Computed values

amorphous SrTiO3, reaction Sr-O + NH3 → Sr-NH2 + H-O of one molecule with one Sr-O bond, at one 2.5 Å bond picked as typical, with the attacked Sr bonded to 8 O, and the leaving O to 1 Ti and 3 Sr at angles of 94°, 106° and 114° to the bond, with the molecule beside it, before it reacts
functional: r2SCAN+rVV10
remark: a learned potential made the glass; other bonds change too
leaving-group distance d(Sr–O_lg) at the attacked Sr: 2.59 angstrom
distance between the attacked Sr and the N of the molecule: 2.91 angstrom
separation of the migrating hydrogen from the molecule-derived nitrogen: 1.03 angstrom
leaving O–transferred H separation: 1.94 angstrom